Calculated properties

YGa₂Ge₂ (I4/mmm)
functional: PET-OMAD-S (machine-learned potential)
energy of formation: -0.27 eV/atom

Ti₂IrNiCu₂Al₂ (P4̄m2)
functional: r2SCAN+rVV10
remark: doubtful: it includes the strain energy of another functional's geometry
energy of formation: -0.61 eV/atom

NaGaO₂ (R3̄m)
functional: r2SCAN
energy of formation: -1.74 eV/atom

Zr3IrCuNiAl3 (P-6)
functional: r2SCAN
energy of formation: -0.75 eV/atom